DFT results

crystal	symmetry	system	theory	remark	surface energy [J/m²]
Rb₄HCl₃(110)	P4/mmm	6.5 Å film	GGA-PBE	doubtful: it includes the strain energy of another functional's geometry	0.09
CuPt-ordered InAs₀.₅Sb₀.₅(112̄0)	R3m	8.9 Å film	r²SCAN	-	0.45